Computed values

- InGaZnO4 (amorphous, low density, 5.24 g/cm³), Ga atom (bonded to 4 O; 2.75 Å from the defect) at an O vacancy (charge 0; the missing O was bonded to 2 Ga and 1 Zn; nearest metals Zn at 1.4 Å, Ga at 1.7 Å, Ga at 2.8 Å, Ga at 3.6 Å and In at 3.7 Å): LAK on r²SCAN geometries (remark: such values missed their lab check; a learned potential made the glass) ⁷¹Ga quadrupolar coupling constant C_Q 16.9 MHz